Calculated properties

At the HSE06 on r2SCAN+rVV10 geometries level, polar o-Hf0.5Zr0.5O2 co-doped with cation-site Ta (12.5%) and anion-site N (6.25%) (stress-free, one quasi-random Hf14Zr14Ta4O60N4 cell, lowest unconstrained path found for polarization reversal in 32 formula units) (remark: not checked against measurements) shows a switching barrier of 64.1 meV per formula unit.
At the r2SCAN level, wurtzite GaN with Be on 4.17% of the cation sites and Sn on 4.17% of the cation sites (stress-free, one quasi-random Ga44Be2Sn2N48 cell, uniform polarization reversal through the layered hexagonal structure) (remark: not checked against measurements) shows a switching barrier of 469.0 meV per formula unit, an energy of the reversed state relative to the start, with the dopants left in place of 0.0 meV per formula unit and a spontaneous polarization (half the charge switched along c) of 133.5 μC/cm².
At the LDA level, HfO2 (polar orthorhombic Pca2₁) doped with Gd on 6.25% of the cation sublattice and charge-balanced by vacancies on 1.56% of O sites ((001) film at 0% biaxial strain, one quasi-random Hf30Gd2O63 cell, uniform polarization reversal with oxygen crossing the cation planes, through Pbcm) (remark: not checked against measurements) shows a switching barrier of 160.4 meV per formula unit, an energy of the reversed state relative to the start, with the dopants left in place of 3.2 meV per formula unit and a spontaneous polarization (half the charge switched along c) of 66.8 μC/cm².
At the r2SCAN level, Mg-doped polar orthorhombic (Pca2_1) ZrO2 with Mg on 3.12% of cation sites, compensating vacancies on 1.56% and uncompensated vacancies on 3.12% of the O sites (stress-free, one quasi-random Zr31MgO61 cell, uniform polarization reversal with the polar and spacer layers swapping roles) (remark: not checked against measurements) shows a switching barrier of 36.4 meV per formula unit, an energy of the reversed state relative to the start, with the dopants left in place of 28.2 meV per formula unit and a spontaneous polarization (half the charge switched along c) of 44.9 μC/cm².
According to r2SCAN, polar orthorhombic (Pca21) ZrO2 with La on 6.25% of the cation sites and Nb on 6.25% of the cation sites ((001) film at -2% biaxial strain, one quasi-random Zr28La2Nb2O64 cell, uniform polarization reversal with the polar and spacer layers swapping roles) (remark: not checked against measurements) has a switching barrier of 28.8 meV per formula unit, an energy of the reversed state relative to the start, with the dopants left in place of -3.1 meV per formula unit and a spontaneous polarization (half the charge switched along c) of 56.3 μC/cm².
At the r2SCAN level, wurtzite AlN with Zr on 6.25% of the cation sites and compensating vacancies on 2.08% of the cation sites ((0001) film at -1% biaxial strain, one quasi-random Al44Zr3N48 cell, lowest unconstrained path found for polarization reversal in 48 formula units) (remark: not checked against measurements) shows a switching barrier of 72.5 meV per formula unit.
At the r2SCAN+rVV10 level, w-ZnO:Ca with Ca at 25% of cation sites ((0001) film at +1% biaxial strain, one quasi-random Zn36Ca12O48 cell, uniform polarization reversal through the layered hexagonal structure) (remark: not checked against measurements) shows a switching barrier of 121.8 meV per formula unit, an energy of the reversed state relative to the start, with the dopants left in place of 4.5 meV per formula unit and a spontaneous polarization (half the charge switched along c) of 64.4 μC/cm².
According to r2SCAN+rVV10, hexagonal wurtzite Zn0.67Mg0.33O with 2.08% anion-site S doping (stress-free, one quasi-random Zn32Mg16O47S cell, lowest unconstrained path found for polarization reversal in 48 formula units) (remark: not checked against measurements; its saddle is one of uniform reversal) has a switching barrier of 61.0 meV per formula unit.
At the PBEsol level, wurtzite-type GaN with zinc substituted on 25% and germanium on 25% of the cation sites (stress-free, one quasi-random Ga24Zn12Ge12N48 cell, lowest unconstrained path found for polarization reversal in 48 formula units) (remark: not checked against measurements) shows a switching barrier of 108.5 meV per formula unit.
According to HSE06 on r2SCAN+rVV10 geometries, Hf0.5Zr0.5O2 (polar orthorhombic Pca2₁) doped with Sc on 12.5% of the cation sublattice and charge-balanced by vacancies on 3.12% of O sites ((001) film at +2% biaxial strain, one quasi-random Hf14Zr14Sc4O62 cell, lowest unconstrained path found for polarization reversal in 32 formula units) (remark: not checked against measurements) has a switching barrier of 18.4 meV per formula unit.
According to HSE06 on r2SCAN+rVV10 geometries, polar orthorhombic (Pca21) ZrO2 with N on 3.12% of the anion sites and H on 3.12% of the anion sites (stress-free, Zr32O60N2H2 cell, lowest unconstrained path found for polarization reversal in 32 formula units) (remark: not checked against measurements; its saddle is one of uniform reversal) has a switching barrier of 34.9 meV per formula unit.
At the r2SCAN level, polar orthorhombic (Pca21) HfO2 with Mg on 3.12% of the cation sites and Nb on 6.25% of the cation sites (stress-free, one quasi-random Hf29Nb2MgO64 cell, uniform polarization reversal with the polar and spacer layers swapping roles) (remark: not checked against measurements; another path to the same state is lower) shows a switching barrier of 52.9 meV per formula unit.
According to r2SCAN+rVV10, wurtzite-type GaN with beryllium substituted on 4.17% and silicon on 4.17% of the cation sites (stress-free, one quasi-random Ga44Be2Si2N48 cell, uniform polarization reversal through the layered hexagonal structure) (remark: not checked against measurements) has a switching barrier of 484.6 meV per formula unit, an energy of the reversed state relative to the start, with the dopants left in place of -1.3 meV per formula unit and a spontaneous polarization (half the charge switched along c) of 136.1 μC/cm².
At the PBEsol level, cation-codoped polar orthorhombic ZrO2 containing Mg (6.25% of cation sites) and W (6.25% of cation sites) (stress-free, one quasi-random Zr28Mg2W2O64 cell, lowest unconstrained path found for polarization reversal in 32 formula units) (remark: not checked against measurements) shows a switching barrier of 21.9 meV per formula unit.
According to LDA, polar orthorhombic (Pca21) ZrO2 with Sn on 6.25% of the cation sites ((001) film at -2% biaxial strain, one quasi-random Zr30Sn2O64 cell, lowest unconstrained path found for polarization reversal in 32 formula units) (remark: not checked against measurements; the path passes a structure below both polar states) has a switching barrier of 28.4 meV per formula unit.
At the LDA level, wurtzite-type AlN with zinc substituted on 4.17% and germanium on 4.17% of the cation sites (stress-free, one quasi-random Al44Zn2Ge2N48 cell, lowest unconstrained path found for polarization reversal in 48 formula units) (remark: not checked against measurements) shows a switching barrier of 94.9 meV per formula unit.
According to r2SCAN, polar orthorhombic (Pca21) ZrO2 with Sr on 6.25% of the cation sites and compensating vacancies on 3.12% of the O sites ((111) film at 0% biaxial strain, one quasi-random Zr30Sr2O62 cell, lowest unconstrained path found for polarization reversal in 32 formula units) (remark: not checked against measurements) has a switching barrier of 28.6 meV per formula unit.
At the r2SCAN+rVV10 level, hexagonal wurtzite Al0.75Sc0.25N with 2.08% anion-site As doping (stress-free, one quasi-random Al36Sc12N47As cell, uniform polarization reversal through the layered hexagonal structure) (remark: not checked against measurements) shows a switching barrier of 164.0 meV per formula unit, an energy of the reversed state relative to the start, with the dopants left in place of 16.4 meV per formula unit and a spontaneous polarization (half the charge switched along c) of 113.1 μC/cm².
According to r2SCAN+rVV10, polar o-Hf0.5Zr0.5O2 co-doped with cation-site Al (6.25%) and anion-site H (3.12%) (stress-free, one quasi-random Hf15Zr15Al2O62H2 cell, lowest unconstrained path found for polarization reversal in 32 formula units) (remark: not checked against measurements) has a switching barrier of 42.3 meV per formula unit.
At the r2SCAN+rVV10 level, wurtzite-type AlN with zinc substituted on 16.7% and hafnium on 16.7% of the cation sites ((0001) film at -1% biaxial strain, one quasi-random Al32Zn8Hf8N48 cell, lowest unconstrained path found for polarization reversal in 48 formula units) (remark: not checked against measurements) shows a switching barrier of 79.1 meV per formula unit.
At the LDA level, wz-Al0.75Sc0.25N with Hf and compensating vacancies on 6.25% and 2.08% of the cation lattice sites, respectively ((0001) film at 0% biaxial strain, one quasi-random Al32Sc12Hf3N48 cell, uniform polarization reversal through the layered hexagonal structure) (remark: not checked against measurements) shows a switching barrier of 153.3 meV per formula unit, an energy of the reversed state relative to the start, with the dopants left in place of 9.2 meV per formula unit and a spontaneous polarization (half the charge switched along c) of 99.5 μC/cm².
According to r2SCAN+rVV10, wurtzite-type GaN with magnesium substituted on 4.17% and germanium on 4.17% of the cation sites (stress-free, one quasi-random Ga44Mg2Ge2N48 cell, lowest unconstrained path found for polarization reversal in 48 formula units) (remark: not checked against measurements) has a switching barrier of 116.5 meV per formula unit.
According to LDA, cation-codoped polar orthorhombic Hf0.5Zr0.5O2 containing Sc (12.5% of cation sites) and W (6.25% of cation sites) (stress-free, one quasi-random Hf13Zr13Sc4W2O64 cell, lowest unconstrained path found for polarization reversal in 32 formula units) (remark: not checked against measurements) has a switching barrier of 31.0 meV per formula unit.
At the r2SCAN level, wurtzite AlN with Y on 8.33% of the cation sites ((0001) film at -1% biaxial strain, one quasi-random Al44Y4N48 cell, lowest unconstrained path found for polarization reversal in 48 formula units) (remark: not checked against measurements) shows a switching barrier of 69.5 meV per formula unit.